adsorbed CHC on Al₃Sc(111) (mixed Al/Sc termination, N precoverage 13.8 nm⁻²), supercell area of 1.16 nm² | rev-vdW-DF2 (remark: the surface itself rearranges; the layer rearranges into a lower form than its reference; the layer is metastable) | d(C_ads–Al_surf), shortest 2.01 Å | d(C_ads–Sc_surf), shortest 2.71 Å | r(C–C) within the adsorbate 1.23 Å | C–H bond distance in the adsorbate 1.08 Å
CHNH2 adsorbed on Al-terminated RuAl(100) | rev-vdW-DF2 | d(C_ads–Al_surf), shortest 1.95 Å | d(C_ads–Ru_surf), shortest 2.44 Å | d(N_ads–Al_surf), shortest 2.00 Å | C–H bond distance in the adsorbate 1.11 Å | C–N bond distance in the adsorbate 1.51 Å | N–H bond distance in the adsorbate 1.03 Å
CCN adsorbed on Al-terminated Al3Ti(110) | rev-vdW-DF2 | d(C_ads–Al_surf), shortest 2.01 Å | d(C_ads–Ti_surf), shortest 2.32 Å | d(N_ads–Al_surf), shortest 1.97 Å | d(N_ads–Ti_surf), shortest 2.49 Å | r(C–C) within the adsorbate 1.29 Å | C–N bond distance in the adsorbate 1.27 Å
BMe3 adsorbed on bare α-Al2O3(0001), coverage 0.73 per nm², intact | r2SCAN+rVV10 | length of the shortest adsorbate-to-surface C-Al bond 2.13 Å | length of the shortest adsorbate-to-surface B-O bond 1.67 Å | largest Δr(B–C) upon adsorption 0.149 Å | largest Δr(C–H) upon adsorption 0.028 Å
CH₃ on Al-terminated θ-CuAl₂(001) with 10.9 preadsorbed O atoms per nm², supercell area of 1.46 nm² | rev-vdW-DF2 (remark: the surface itself rearranges; an adsorbed state may be short-lived; the layer has a lower arrangement that the search missed; may include a further rebuilding of the surface) | d(C_ads–Al_surf), shortest 1.97 Å | C–H bond distance in the adsorbate 1.10 Å
HCHO adsorbed on Al-terminated γ-TiAl(110) | rev-vdW-DF2 | d(C_ads–Al_surf), shortest 2.05 Å | d(O_ads–Al_surf), shortest 1.92 Å | d(O_ads–Ti_surf), shortest 2.11 Å | C–H bond distance in the adsorbate 1.10 Å | C–O bond distance in the adsorbate 1.49 Å
cyclic CCHCHCHCH adsorbed on Al-terminated Al₃Ta(110) | rev-vdW-DF2 | d(C_ads–Al_surf), shortest 1.99 Å | longest carbon-carbon bond length in the adsorbate 1.48 Å | C–H bond distance in the adsorbate 1.09 Å
CH₃CCH on Al/Ni-terminated NiAl(110) | rev-vdW-DF2 | d(C_ads–Al_surf), shortest 2.02 Å | d(C_ads–Ni_surf), shortest 2.09 Å | C–H bond distance in the adsorbate 1.10 Å | longest carbon-carbon bond length in the adsorbate 1.52 Å